Crystal; Case; Theory; Remark; Indium-115 quadrupolar coupling C_Q [MHz]
amorphous InGaZnO4 of low density (5.24 g/cm³); In atom (bonded to 4 O at 2.00 to 2.14 Å), defect-free, quenched sample 7; LAK on r²SCAN geometries; "such values missed their lab check, which had only other elements; a learned potential made the glass"; 283